| crystal | space group | system | functional | remark | energy of the A-step island relative to the B-step island [meV] | [E(A-step island) − E(B-step island)]/(perimeter in atomic spacings) [meV] |
|---|---|---|---|---|---|---|
| Co (cobalt) | No. 194 | triangular Co islands of 15 atoms on the (0001) surface, unreconstructed, monolayer-high, unfaulted stacking, 6×6 supercell, one with A-type edges (square microfacets) and the other with B-type edges (triangular microfacets) | RPBE on rescaled PBEsol geometries | not checked against measurements; includes the corners and the periodic images | 609 | 37.1 |